Simulation summary

r²SCAN+rVV10 run on otherwise H-covered Ge(001)-2×1, reaction SiCl2(g) → SiCl2* (addition to dangling bonds; the Si atom bridges the two sites) at the two atoms of one dimer (bare Ge and bare Ge), 2.56 nm² cell (remark: one of the step's bonds has already formed) finished: zero-point correction to the adsorption energy before reaction = 0.04 eV
r²SCAN+rVV10 run on Si(111), with one H on each top Si atom, etch step (*Si)3SiH + I(g) → (*Si)3Si• + HI(g) (I• taking H), 1.15 nm² cell (remark: without the halogen atom's spin-orbit coupling) finished: zero-point correction to the adsorption energy before reaction = -0.06 eV, zero-point correction to the reaction energy (from the separated reactants to the separated products) = -0.07 eV
r²SCAN+rVV10 run on hydroxylated α-Al2O3 substrate, (0001) face, bridging OH site density 15.3 nm⁻², reaction O-H* + B2H6 → O-B2H5* + H2 (first ligand exchange), periodic surface cell, 1.37 nm² finished: zero-point correction to the adsorption energy before reaction = 0.05 eV
r²SCAN+rVV10 run on Si0.5Ge0.5(100)-(2×1) with its dimer atoms each bearing one F, etch step (*Si)SiF3 + F2(g) → *SiF + SiF4(g) (F2 breaking the last Si-Si back bond; once the site has reacted with 2 F2), initial coordination shell of one Si at the site: 3 F at 1.56, 1.59 and 1.60 Å, 1 Si at 2.34 Å, supercell area 1.22 nm² (remark: one random arrangement of the alloy) finished: zero-point correction to the adsorption energy before reaction = 0.02 eV, zero-point correction to the reaction energy (from the separated reactants to the separated products) = 0.06 eV